Simulation summary

- H interstitial in 5:1:6 (In:Ga:Zn) amorphous In-Ga-Zn oxide, avg. over sites: HSE06 (remark: a learned potential made the glass; not checked against measurements; only 8 of 28 sites gave a value; in r2SCAN it would probably ionise first at some sites; a larger cell would probably lower r2SCAN's barrier at most sites) lowest activation energy for one-step transfer of H from metal to oxygen forming OH, charge -1 1.23 eV
- the gas-phase reaction HfCl4 + SiF(OSiH3)3 → HfCl3F + SiCl(OSiH3)3, second reactant: a molecular model of a fluoride; surface modeled: silica: ωB97X-D3(BJ) distance between the Hf and Cl atoms of the reacting bond in the first reactant 2.31 angstrom, MBO(Hf–Cl) for the reacting bond in the first reactant 1.17, Hf Hirshfeld charge (first reactant) 0.66 e, Si–F interatomic distance for the bond undergoing reaction in the second reactant 1.58 angstrom, Mayer's bond order for the reacting silicon-fluorine bond in the second-listed reactant 1.22, q_Hirshfeld(Si) at the reaction site in reactant 2 0.63 e
- hydroxylated (-111)-oriented monoclinic HfO2 surface with 2.3 × 10¹⁴ terminal and 2.3 × 10¹⁴ bridging OH per cm², band of the bend of CH bonded to two C (mixed with the C-C stretch of CH bonded to two C; the 5th highest in wavenumber of 9 such; one mode per cell) at the reacting site after the step OH* + aniline → NHPh* + H2O, computational cell 1.3 nm² in area: r2SCAN+rVV10 (remark: the product may have lower forms) fraction of the band's vibrational character from the assigned motion 60 %
- first intermediate in the aqueous cleavage of the Si-O bond of Si(OSiH3)2Cl-OSiH3 (a cluster model of SiO2) by HF with H3O⁺, 3 further explicit waters, etchant at 1 mol/L, its parts already together, associative path; at this point: adduct: ωB97M-V/SMD//B3LYP-D4 Wiberg bond order (WBO) of the silicon–oxygen bond to the leaving group 0.56, q_IAO(central Si) 1.86 e, intrinsic atomic orbital (IAO) charge of the departing oxygen -0.97 e, Wiberg bond order of the new Si–F bond 0.62
- O migration along the hcp Ru (10-11)[1-210] symmetric tilt GB: RPBE (remark: the same calculation in r2SCAN missed its lab check) energy of substitutional O relative to the lowest-energy O configuration there 0.32 eV, ΔE(O_i) relative to the most stable O state there 0.00 eV
- gaseous NEt2, name: diethylaminyl radical: ωB97X-D3(BJ) shortest C–H bond length 1.101 angstrom, maximum bond length d_max(C–H) 1.111 angstrom, r(C–C) 1.523 angstrom, r(C–N) 1.440 angstrom
- tetragonal (P42/nmc) Hf0.5Zr0.5O2 with Sc on 18.8% of the cation sites and compensating vacancies on 4.69% of the O sites, stress-free, one quasi-random Hf13Zr13Sc6O61 cell: PBEsol (remark: not checked against measurements; the tetragonal cell is distorted, and is tetragonal only on average; nearer to cubic than to tetragonal) min(apc, bpc, cpc) 5.070 angstrom, intermediate pseudo-cubic cell parameter 5.072 angstrom, largest of the three pseudocubic cell lengths 5.075 angstrom
- a-Si3N4 surface bearing 4.3 NH2 groups and 4.3 NH groups per nm², reaction [C4H8O]* + Ru(dmbd)(CO)3 → [C4H8O]Ru(dmbd)(CO)2* + CO (Ru(dmbd)(CO)3 = tricarbonyl(2,3-dimethylbutadiene)ruthenium) at a full inhibitor layer of butanal (bound by butanal → C4H8O*; 0.9 per nm²), surface cell area 1.16 nm², p = 10 Pa: transition-state theory on rev-vdW-DF2//r2SCAN+rVV10 (remark: not checked against measurements; a spectator ligand has slipped on or left its metal; its edge-sharing tetrahedra may be unusually reactive; no saddle was found; one patch of a glass that a learned potential made; the products lie above the transition state; the slab has a lower form; with estimated vibrations) log10(net TOF / s⁻¹) at 150 °C, without competing reactions -23.2, log10(net TOF / s⁻¹) at 250 °C, without competing reactions -18.7, log10(net TOF / s⁻¹) at 350 °C, without competing reactions -15.6
- bare (111) slab of bixbyite-phase In2O3, N atom (in C2H6N; bonded to 2 C, and to 2 In of the surface) of the adsorbed product of the step SiMe3(NMe2) → SiMe3* + NMe2*, at a coverage of 0.56/nm²: r2SCAN+rVV10 (remark: the product may have lower forms) minimum N–C bond length 1.46 angstrom, length of the longest nitrogen–carbon bond 1.47 angstrom, shortest N(adsorbate)–In(surface) bond length 2.35 angstrom, maximum N–In bond distance to the substrate 2.36 angstrom, height relative to the topmost heavy atom of the surface before adsorption 0.7 angstrom
- amorphous Ta2O5 with 4.7 OH per nm², band of the bend of OH bonded to Ta (the highest in wavenumber of 3 such; one mode per cell), 1.3 nm² cell: rev-vdW-DF2 (remark: such values missed their lab check in r2SCAN+rVV10; one small patch, and a learned potential made the glass) vibrational frequency in the harmonic approximation 853 cm^-1
- pristine MgO (100) facet, N atom (bonded to 2 H and C, and to Mg of the surface) of intact adsorbed aniline, at a coverage of 0.71/nm²: r2SCAN ΔSCF on r2SCAN+rVV10 geometries (remark: not checked against measurements) ΔBE(N 1s) vs. N bonded to 2 H and C in C6H5NH2(g) -0.14 eV, initial-state part of the N 1s shift (relative to N bonded to 2 H and C in gaseous aniline) 0.84 eV, final-state (screening) part of the N 1s shift (relative to N bonded to 2 H and C in gaseous aniline) -0.98 eV
- Mo(110) slab with a p(2×1) array of O adatoms in threefold-coordinated hollows (½ monolayer), C atom (bonded to 3 H and N; one of 8 alike) of intact adsorbed Hf(NMe2)4, at a coverage of 0.89/nm²: r2SCAN ΔSCF on r2SCAN+rVV10 geometries (remark: its lab check passed, but had no case like this; partly dissociated, with a bond stretched by over 18%; at best metastable, as a reacted form is lower; the hole is probably overscreened in this small cell; a charge-transfer final state, so the main line may lie higher) EB(C 1s) (EF = 0, calibrated to one experimental line) 286.19 eV
- Pt(001)/P4mm-PbTiO3(001)/Pt(001) junction in short circuit, 13 cation planes thick, ending in TiO2, fcc Pt strained to fit the film, abrupt single-domain model: TASK on r2SCAN+rVV10 geometries (remark: the same calculation in HSE06 missed its lab check; a band edge is near the Fermi level in r2SCAN+rVV10, so carriers may spill into the film) φBn at the interface where P points from the electrode into the film 1.02 eV, φBn at the interface where P points from the film into the electrode 0.41 eV, Schottky barrier for holes ΦBp (P away from the contact) 1.51 eV, p-type Schottky barrier with polarisation pointing towards the interface 2.12 eV
- dissociation step *Al(C2H5)F2 → *AlF2 + *C2H5 on the (110) facet of IrAl terminated by both Al and Ir: RPBE//rev-vdW-DF2 (remark: the saddle has no imaginary mode on a rigid slab; an earlier saddle may be higher) intrinsic activation energy of the surface step, from the adsorbed reactant 0.40 eV, apparent activation barrier, referenced to the gas-phase reactant -0.87 eV
- GaN, Ge at the Ga position adjacent to a Ga vacancy (Ge_Ga–V_Ga), charge 0, spin 1, about C1 symmetry, nucleus: Ga with 4 N at 1.92 to 1.95 Å, 1.92 Å from the atom with the most spin, the higher in isotropic coupling's size of 2 such: r2SCAN on HSE06 geometries ⁶⁹Ga quadrupole coupling constant 10.5 MHz, integrated spin magnetization in the atom's Voronoi volume -0.005 electrons
- reaction WO2(NH2)(g) → WO2(g) + NH2(g): PBE0-D3(BJ)//ωB97X-D3(BJ) (remark: not checked against measurements) bond dissociation energy at 0 K 4.65 eV
- chain-C6 adsorbed on Rh(111), chain-C6: a chain of bare carbon atoms: rev-vdW-DF2 d(C_ads–Rh_surf), shortest 1.95 angstrom, largest C-C bond length inside the adsorbate 1.35 angstrom
- rearrangement of surface-bound C6 from its cyclic to its open-chain isomer on the Si-terminated (10-12) facet of TaSi2, chain-C6: a chain of bare carbon atoms, ring-C6: a ring of bare carbon atoms: harmonic transition-state theory on rev-vdW-DF2 (remark: this method missed its lab check on barriers; the surface itself rearranges) log10 of the rate constant of the forward reaction in s⁻¹ at 200 °C 7.2, log10 of the rate constant of the forward reaction in s⁻¹ at 300 °C 8.3, log10 of the rate constant of the forward reaction in s⁻¹ at 400 °C 9.1, common logarithm of the rate constant of the back reaction in s⁻¹ at 300 °C -0.6
- the product complex of the gas-phase abstraction MoOF4 + SiCl3 → MoOF3 + SiCl3F, doublet: PBE0-D3(BJ)//ωB97X-D3(BJ) (remark: not checked against measurements) relative enthalpy ΔH at 298 K (isolated reactants taken as zero) -234.2 kJ/mol
- α-cristobalite SiO2(101) slab with single (Q3) silanols at a coverage of 4.9 nm⁻², Mo atom (in C8H19MoN2O; bonded to 2 N and O, and to O of the surface) of the adsorbed product of the step O-Mo(NtBu)2(NMe2)* + H2O → O-Mo(NtBu)2(OH)* + HNMe2 (earlier: Mo(NtBu)2(NMe2)2 binds at O-H and loses NMe2 as HNMe2), at a coverage of 0.61/nm²: r2SCAN+rVV10 (remark: the product may have lower forms) minimum Mo–N bond length 1.72 angstrom, length of the longest molybdenum–nitrogen bond 1.75 angstrom, d(Mo–O) 1.95 angstrom, adsorbate–surface Mo–O bond length 1.91 angstrom, height relative to the topmost heavy atom of the surface before adsorption 1.2 angstrom
- gaseous S2F10, name: disulfur decafluoride: ωB97M-V//ωB97X-D3(BJ) energy change on structural relaxation of the cation after vertical ionization -1.94 eV, energy of the relaxed anion relative to the anion at the neutral geometry -1.76 eV
- hydroxylated (0001) surface of α-Al2O3 at a bridging OH coverage of 15.3 nm⁻², loss peak (mostly the O-H stretch of OH bonded to two Al; the higher in wavenumber of 2 such) in the infrared difference spectrum (after less before, reacting groups only, field normal to the surface, 20 cm-1 line width) of the step O-H* + HfCl4 → O-HfCl3* + HCl, computational cell 1.4 nm² in area: r2SCAN+rVV10 (remark: not checked against measurements; the product may have lower forms) equivalent single-line IR intensity of the bleach (peak-height basis, per cell) 25 km/mol
- amorphous 4:2:3 indium-gallium-zinc oxide, O atom (bonded to 2 In and 2 Ga at 1.87 to 2.47 Å), defect-free quenched configuration #3: HSE06 on r2SCAN geometries (remark: such values missed their lab check; a learned potential made the glass) C_Q (e²qQ/h) of ¹⁷O -2.81 MHz
- interstitial O in amorphous In-Ga-Zn oxide (In:Ga:Zn = 1:1:4), Fermi level at the conduction band minimum, against ½O2: HSE06 (remark: a learned potential made the glass; not checked against measurements, and a related check on crystals missed) formation energy spread (1σ) over sites at charge 0 0.21 eV, formation energy spread (1σ) over sites at charge -2 0.40 eV
- TiN(100) (clean surface), (2,4-dimethylpentadienyl)(ethylcyclopentadienyl)ruthenium adsorbed on a full inhibitor layer of butylphosphonic acid (bound by BuPO3H2 → PC4H10O3* + ½ H2; 5.6 per nm²), 1.78 nm² of surface per supercell: transition-state theory on optB88-vdW//r2SCAN+rVV10 (remark: not checked against measurements; its electronic state is in doubt; with estimated vibrations) decadic logarithm of the molecular desorption rate constant in s⁻¹ at 150 °C 12.9
- pristine NiAl (110) facet, Si atom (in C6H18N3Si; bonded to 3 N, and to Ni of the surface) of reacted SiH(NMe2)3 (split into C6H18N3Si (on Al and Ni) and H (on Ni)), at a coverage of 1.08/nm²: r2SCAN ΔSCF on r2SCAN+rVV10 geometries (remark: its lab check passed, but had no case like this; other products may be lower) EB(Si 2p3/2) (EF = 0, calibrated to one experimental line) 101.01 eV
- gaseous CS⁻, doublet, anion of: carbon monosulfide: ωB97X-D3(BJ) C Hirshfeld charge -0.54 e, S Hirshfeld charge -0.46 e, Hirshfeld spin population on the C atom 0.69, Hirshfeld spin population on the S atom 0.31
- amorphous 2:1:1 indium-gallium-zinc oxide, Zn atom (bonded to 4 O at 1.92 to 2.04 Å), defect-free quenched configuration #4: r2SCAN with semicore states (remark: such values missed their lab check; a learned potential made the glass) C_Q(⁶⁷Zn) -20.9 MHz
- cubic BN in F-43m, Na at the B position (Na_B), [defect] = 1×10²⁰ cm⁻³, q = -2, ignoring scattering from mobile carriers: PBEsol (partly with r2SCAN force constants) + T-matrix and Boltzmann transport (remark: the same calculation in r2SCAN missed its lab check on dopants that give free carriers; the defect's scattering is probably a little low) defect contribution to the mean phonon scattering rate at 3 THz 0.51 ns⁻¹, defect contribution to the mean phonon scattering rate at 4 THz 2.1 ns⁻¹, defect contribution to the mean phonon scattering rate at 6 THz 40 ns⁻¹, defect contribution to the mean phonon scattering rate at 8 THz 510 ns⁻¹, defect contribution to the mean phonon scattering rate at 12 THz 100 ns⁻¹, defect contribution to the mean phonon scattering rate at 16 THz 120 ns⁻¹
- amorphous 3:1:2 indium-gallium-zinc oxide, O atom (bonded to 1 In and 2 Ga; 2.86 Å from the defect) at an O vacancy holding two H (charge +2; as one H on metal and a hydroxyl; the missing O was bonded to 2 In, 1 Ga and 1 Zn; nearest metals In at 2.0 Å, In at 2.2 Å, Ga at 2.2 Å, Zn at 2.9 Å and Ga at 3.4 Å): HSE06 on r2SCAN geometries (remark: such values missed their lab check; a learned potential made the glass) C_Q (e²qQ/h) of ¹⁷O 4.99 MHz
- interstitial F in amorphous In-Ga-Zn oxide (In:Ga:Zn = 1:3:6), at a site where it rests at charge -1 as a fluoride ion, with F bonded to In at 2.11 Å, Zn at 2.16 Å, Zn at 2.26 Å, Fermi level at the conduction band minimum, against ½F2: HISS (remark: a learned potential made the glass; not checked against measurements; one site in one model) defect formation energy, q = -1 -4.02 eV
- H-covered Si(111), reaction GeH2(g) + H* → GeH3* (insertion in a surface bond) at a surface Si atom, 1.15 nm² cell: rev-vdW-DF2//r2SCAN+rVV10 (remark: not checked against measurements; a lower path may exist) activation energy from the adsorbed state 0.14 eV, ΔE‡ relative to separated reactants -0.74 eV, reverse barrier 1.34 eV